First-principles data

Task: estimate the DFT-r2SCAN result for a V_O–F pair near the Al2O3/GaN(0001) heterointerface (1.1 Å from the Ga-face GaN (0001) interface (interface 1) into the amorphous Al2O3) (remark: one site in one model; includes a wider rearrangement of the stack; not checked against measurements).
Answer: fluorine binding energy relative to the interstitial 5.2 Å inside amorphous Al2O3, with the Fermi level at the GaN conduction band minimum (positive if bound) 0.65 eV